Relaxed structures from a DFT study of a neutral S atom on Ge's site in H-covered Ge(110)

They can include metastable forms and reference structures, such as a clean host or a free molecule. Learned potentials proposed many of the starting structures, and made any amorphous part.

A slab (Ge107H23S, net moment 1 μB), relaxed in r2SCAN+rVV10 with the first 24 atoms held:
131
Lattice="12.0007 0 0 0 11.3144 0 0 0 32.5" pbc="T T F"
H 0 0.889 6
H 4 0.889 6
H 8.001 0.889 6
H 2 3.354 6
H 6 3.354 6
H 10.001 3.354 6
H 0 6.546 6
H 4 6.546 6
H 8.001 6.546 6
H 2 9.011 6
H 6 9.011 6
H 10.001 9.011 6
Ge 0 0 7.257
Ge 4 0 7.257
Ge 8.001 0 7.257
Ge 2 4.243 7.257
Ge 6 4.243 7.257
Ge 10.001 4.243 7.257
Ge 0 5.657 7.257
Ge 4 5.657 7.257
Ge 8.001 5.657 7.257
Ge 2 9.9 7.257
Ge 6 9.9 7.257
Ge 10.001 9.9 7.257
Ge 0 1.416 9.237
Ge 4 1.415 9.237
Ge 8.001 1.416 9.237
Ge 2 2.827 9.236
Ge 6 2.827 9.236
Ge 10.001 2.828 9.238
Ge 0 7.073 9.237
Ge 4 7.073 9.237
Ge 8.001 7.073 9.237
Ge 2 8.485 9.238
Ge 6.001 8.485 9.238
Ge 10.001 8.484 9.237
Ge -0.001 0.001 11.232
Ge 4 -0.001 11.23
Ge 8.001 0.001 11.232
Ge 2 4.242 11.229
Ge 6 4.242 11.229
Ge 10.001 4.243 11.232
Ge 0 5.657 11.23
Ge 4 5.658 11.23
Ge 8 5.657 11.23
Ge 1.999 9.901 11.231
Ge 6.001 9.901 11.231
Ge 10.001 9.9 11.23
Ge -0.001 1.414 13.231
Ge 4 1.413 13.228
Ge 8.001 1.414 13.231
Ge 2 2.828 13.226
Ge 6 2.828 13.225
Ge 10.001 2.83 13.231
Ge 0 7.072 13.228
Ge 4 7.073 13.227
Ge 8 7.072 13.228
Ge 1.999 8.487 13.23
Ge 6.001 8.487 13.23
Ge 10.001 8.486 13.228
Ge 4 0.001 15.229
Ge 8.003 0 15.231
Ge 11.998 0 15.231
Ge 2 4.244 15.221
Ge 6 4.244 15.221
Ge 10.001 4.244 15.232
Ge 0.001 5.659 15.228
Ge 4 5.659 15.224
Ge 7.999 5.659 15.228
Ge 1.999 9.903 15.23
Ge 6.001 9.903 15.23
Ge 10.001 9.898 15.227
Ge -0.001 1.414 17.23
Ge 4 1.416 17.227
Ge 8.001 1.414 17.23
Ge 1.997 2.827 17.215
Ge 6.003 2.827 17.215
Ge 10.001 2.832 17.233
Ge 0 7.075 17.225
Ge 4 7.083 17.221
Ge 8 7.075 17.225
Ge 1.998 8.493 17.233
Ge 6.002 8.493 17.233
Ge 10 8.488 17.229
Ge 0.002 0.017 19.241
Ge 4 0.008 19.233
Ge 7.998 0.018 19.242
Ge 1.989 4.239 19.211
Ge 6.011 4.239 19.21
Ge 10.001 4.248 19.232
Ge 4 5.633 19.193
Ge 8.003 5.667 19.227
Ge 11.999 5.667 19.227
Ge 2.001 9.904 19.237
Ge 5.999 9.905 19.237
Ge 10.001 9.921 19.218
Ge 4.002 7.11 21.138
Ge 0.003 1.443 21.242
Ge 4 1.427 21.229
Ge 7.998 1.443 21.242
Ge 2.011 2.854 21.221
Ge 5.99 2.854 21.221
Ge 10.001 2.853 21.242
Ge 8.02 7.083 21.223
Ge 11.982 7.083 21.223
Ge 1.981 8.491 21.246
Ge 6.021 8.492 21.246
Ge 10.001 8.515 21.214
Ge 2.04 4.418 23.09
Ge 5.963 4.419 23.089
S 4.004 5.827 23.078
Ge 0.003 0.001 23.207
Ge 7.998 0.002 23.208
Ge 10.001 4.278 23.219
Ge 8.016 5.681 23.212
Ge 11.987 5.681 23.213
Ge 2.002 9.927 23.214
Ge 5.999 9.927 23.215
Ge 10.001 9.934 23.195
Ge 4 11.312 23.202
H 2.356 3.674 24.403
H 5.647 3.675 24.403
H 10 9.03 24.443
H 0.009 0.888 24.468
H 4 0.893 24.456
H 7.992 0.889 24.468
H 10.001 3.381 24.472
H 0.014 6.589 24.456
H 7.988 6.59 24.455
H 2.004 9.037 24.471
H 5.997 9.037 24.471
